α-cristobalite SiO2(101) with 4.9 single silanols per nm², reaction O-SiH2(NHtBu)* → O-SiH2(NH2)* + Me2C=CH2 (alkene elimination; following O-H* + SiH2(NHtBu)2 → O-SiH2(NHtBu)* + tBuNH2; the grafted Si is bonded to one O of the surface), 1.63 nm² cell
functional: rev-vdW-DF2//r2SCAN+rVV10
remark: not checked against measurements
activation barrier: 1.73 eV
reverse activation energy from the adsorbed products: 1.14 eV